Ir-Mn compound IrMn (C2/m), -1.5% biaxial strain in the (001) plane
functional: PBEsol
unit-cell edge length a: 4.544 Å
unit-cell edge length b: 2.643 Å
c-axis length: 4.498 Å
crystallographic density D_x: 16.16 g/cm^3
average nearest-neighbor distance: 2.598 Å
smallest first-neighbour distance of iridium: 2.598 Å

Ag₅NBr₂ (R3̄m)
functional: PBE
remark: doubtful: it includes the strain energy of another functional's geometry
formation energy per atom: 0.33 eV/atom

InAl₂P₂As (P3m1)
functional: GW (G₀W₀@PBE)
calculated direct gap E_g,dir: 1.401 eV

HfSiO4 (R-3m), +1.5% biaxial strain in the (0001) plane
functional: PBE
out-of-plane strain ε_⊥ for the (0001) orientation: -1.756 %

LaPb₂TaO₆ (lanthanum lead tantalum oxide) (R3), R3 order with 59% unlike pairs
functional: PBEsol
formation energy per atom: -2.34 eV/atom

RbNbS₃ (rubidium niobium sulfide) (Amm2)
functional: r2SCAN
remark: doubtful: the gap is so narrow that the bands may be inverted
directionally averaged hole effective mass (harmonic mean): 0.600 mₑ

tribarium tungstate (R3̄), +1.6% biaxial strain in the (0001) plane
functional: r2SCAN
calculated direct gap E_g,dir: 3.361 eV

CdSn₂CuO₄ (cadmium tin copper oxide) (P4mm), at 1 GPa
functional: LDA
calculated energy gap: 0.00 eV

aluminum diboride (P6/mmm)
functional: PBEsol
unit-cell edge length a: 2.999 Å
c-axis length: 3.259 Å
crystallographic density D_x: 3.179 g/cm^3
average nearest-neighbor distance: 1.947 Å
experimental value: a = 3.005, c = 3.257 Å (C32), density 3.15 g/cm³ (X-ray)

BaCaZr2O6 (Pm)
functional: LDA
formation energy per atom: -3.63 eV/atom

Pt3Cu3Si2 (Pmmm)
functional: PET-OMat-S (machine-learned potential)
G_H: 44.93 GPa
modulus of elasticity (Hill average): 124.7 GPa

Rb₂InGaSe₄ (rubidium indium gallium selenide) (I4̄2m)
functional: PBEsol
elastic modulus C13: 8.84 GPa
elastic modulus C33: 77.01 GPa
elastic modulus C44: 10.45 GPa
ν_H: 0.261
polycrystalline longitudinal sound velocity: 2.890 km s⁻¹
transverse acoustic velocity v_T in polycrystalline form: 1.643 km s⁻¹